DFT results

We ran HSE06 on a P_As center (site 4 of 4) in Ga6AlAs7 in I-4m2, No. 119 (1/14 substitution) and found that its calculated largest gap near EF is 1.540 eV and its calculated energy gap between occupied and unoccupied states is 1.540 eV.
When the (100) surface of Cs2RbI3 in Immm (8.0 Å film) is calculated with PBEsol, the γ_surf is 0.17 J/m^2.
When Cd4MnS4Se in I-4, No. 82 is calculated with PBEsol, the electron effective mass m* is 0.07 m0.
When RbZnP in P-6m2, No. 187 is calculated with HISS+SOC, the calculated energy gap is 1.67 eV.
We ran RPA@r2SCAN on NiPtS2 in I4122, No. 98 and found that its mixing energy relative to PtS and NiS in the P42/mmc structure is 3.677 meV/atom.
When an In_Zr center in Na2ZrTeO6 in R-3, No. 148 (1/4 substitution) is calculated with r2SCAN, the a is 5.531 Å, the c is 13.65 Å, the average distance from the dopant site to its 6 nearest neighbors is 2.137 Å and the change in average atomic volume is 0.663 %.
When Sc3Ir2Ni in P4/mmm is calculated with PET-OMat-S (machine-learned potential), the atomic volume is 16.5 Å^3/atom.
We ran r2SCAN+SOC on a (10-10)-oriented Mg4Pt2PdAu surface in R-3m, No. 166 (d_slab = 6.5 Å) (remark: doubtful: it includes the strain energy of another functional's geometry) and found that its γ_surf is 1.37 J/m^2.